Simulation summary

Calculations on AlB2PAs2 in No. 44 with DFT (PBEsol) yield a CBM effective mass of 0.34 m_0.
Calculations on AgRbI2 in No. 119 with r2SCAN-L yield a CBM effective mass of 0.29 m_0.
Calculations on ordered Hf0.75Ti0.25S0.5Se1.5 in No. 5 with TASK yield a CBM effective mass of 0.72 m_0.
Calculations on a 2D sheet of Ga3In3STe5 in No. 8 (1 layer) with HSE06+D3(BJ) yield a CBM effective mass of 0.29 m_0.
With r2SCAN meta-GGA, we obtain for ordered In0.1Ga0.3Al0.6As0.6Sb0.4 in No. 5 a CBM effective mass of 0.11 m_0.
Calculations on CuKC2 in No. 123 with v2-sregTM yield a CBM effective mass of 0.55 m_0.
Calculations on Cu3Sc3SeS5 in No. 157 with DFT (PBEsol) yield a CBM effective mass of 0.70 m_0.
Calculations on a 2D sheet of C3NH5Br in No. 2 (2 layers) with DFT-LDA (remark: doubtful) yield a CBM effective mass of 2.79 m_0.
Calculations on a 2D sheet of PdN2O6 in No. 14 (2 layers) with DFT-LDA yield a CBM effective mass of 7.83 m_0.
With DFT (PBEsol), we obtain for ordered Sn0.25Ge0.75Se0.75Te0.25 in No. 160 (remark: doubtful: the gap is so narrow that the bands may be inverted) a CBM effective mass of 0.12 m_0.
With DFT (PBEsol), we obtain for spinel Mg2GeO4 a CBM effective mass of 0.33 m_0.
Calculations on ordered CsLiSe0.5S0.5 in No. 2 with DFT (PBEsol) (remark: doubtful: it relaxed to a cell whose proportions differ from the given one's by over 8%) yield a CBM effective mass of 0.34 m_0.
Calculations on SbSeCl in R-3m with PBEsol+D3(BJ) yield a CBM effective mass of 0.24 m_0.
Calculations on ZnCd2Te3 in No. 5 with r2SCAN meta-GGA yield a CBM effective mass of 0.10 m_0.
Calculations on a 2D sheet of InLuI6 in No. 5 (1 layer) with r2SCAN+D3(BJ) (remark: doubtful) yield a CBM effective mass of 1.19 m_0.
With r2SCAN meta-GGA, we obtain for MnCs2F2Cl4 in No. 139 a CBM effective mass of 1.27 m_0.
With SCAN+rVV10, we obtain for BiCs4SbO5 in No. 8 (remark: doubtful) a CBM effective mass of 1.34 m_0.
Calculations on ordered Ba0.5Sr0.5LiBiTe3 in No. 6 with DFT (PBEsol) yield a CBM effective mass of 0.20 m_0.
Experimentally, ZnAs2 (monoclinic, P21/c) has an electron mass of 0.35 m_e. With DFT-LDA, we obtain for ZnAs2 in No. 33 (remark: doubtful) a CBM effective mass of 0.13 m_0.
With TASK, we obtain for Zr3Pb2BaO9 in No. 5 a CBM effective mass of 0.67 m_0.
Calculations on RbNaPb2As2 in P3m1 with r2SCAN+rVV10 yield a CBM effective mass of 0.29 m_0.
Calculations on BiLaO2Te in No. 107 with HSE06 hybrid DFT yield a CBM effective mass of 0.21 m_0.
Calculations on a 2D sheet of ordered W0.5Mo0.5Te2 in No. 35 (2 layers) with r2SCAN+rVV10 yield a CBM effective mass of 0.41 m_0.
Calculations on SrTl2O2 in R-3m with r2SCAN+D4 yield a CBM effective mass of 0.27 m_0.